{"compound": "*CCHCH2CHCCHCHC → *CCHCHCHCCHCHC + *H over Pt(111)", "method": "optB88-vdW//rev-vdW-DF2", "remark": "the same calculation in rev-vdW-DF2 missed its lab check", "forward barrier Ea,fwd, referenced to the adsorbed reactant [eV]": 1.11}
{"compound": "reaction MoCp2Cl2* → MoCp2Cl* + Cl* on Mo(110) precovered with 3.4 C2H5 per nm²", "system": "1.75 nm² cell", "method": "optB88-vdW//rev-vdW-DF2", "remark": "the same calculation in rev-vdW-DF2 missed its lab check on clean surfaces' barriers; an adsorbed state may be short-lived; it may split as it lands", "forward barrier Ea,fwd, referenced to the adsorbed reactant [eV]": 0.33}
{"compound": "reaction Rh(hfac)(CO)2* → Rh(CF3C(O)CC(CF3)O)(CO)2* + H* on Rh(111) precovered with 11.4 Al per nm²", "system": "1.57 nm² cell, hfac: hexafluoroacetylacetonate", "method": "r2SCAN+rVV10//rev-vdW-DF2", "remark": "the same calculation in rev-vdW-DF2 missed its lab check on clean surfaces' barriers; the surface itself rearranges; it may split as it lands; the layer has a lower arrangement that the search missed; the layer rearranges into a higher form than its reference, and a lower one may exist; the search may have missed a lower arrangement of the layer; the slab's lower magnetic state isn't used", "forward barrier Ea,fwd, referenced to the adsorbed reactant [eV]": 2.28}
{"compound": "C2H4* → CH2CH* + H* on Al/Cu-terminated η2-CuAl(001) (axes b < c < a)", "method": "rev-vdW-DF2", "remark": "this method missed its lab check", "forward barrier Ea,fwd, referenced to the adsorbed reactant [eV]": 1.34, "transition-state energy relative to the gas-phase reactant [eV]": -0.04}